Calculated properties

crystal & symmetry & system & functional & remark & result \\
\hline
low quartz (silicon dioxide) & - & substitutional Mg on the Si site complexed with substitutional Mg on the Si site, most stable geometry for each charge state & DFT-HSE06 & the supercell may bias an open shell's anisotropy; depends on the cell's size; it may have changed its form; not checked against measurements & ε(0/-1) − E$_{VBM}$ at -2% biaxial (001) strain 3.116 eV \\
monoclinic zirconium oxide & - & substitutional La on the Zr site complexed with interstitial H, most stable geometry for each charge state & DFT-HSE06 & it may have changed its form; not checked against measurements & ε(0/-2) − E$_{VBM}$ at -2% biaxial (001) strain 4.142 eV \\
polar orthorhombic hafnium dioxide & Pca2$_1$ & substitutional La on the Hf site complexed with substitutional N on the O site, most stable geometry for each charge state & DFT-HSE06 & the supercell may bias an open shell's anisotropy; its two charges lie on unlike sites or axes; a charge isn't stable at this strain; not checked against measurements & ε(+1/0) − E$_{VBM}$ at -2% biaxial (001) strain 1.776 eV \\